First-principles data

PBEsol run on Tc₂P₃ (C2/m), (100)-oriented surface, thickness t = 5.1 Å finished: D(E) averaged from about 0.2 eV below to about 0.2 eV above EF = 0.570 states/eV per atom
MACE-MPA-0 (machine-learned potential) run on ZrHgS₂ (C2/c) (remark: doubtful) finished: average volume per atom = 27.3 A^3/atom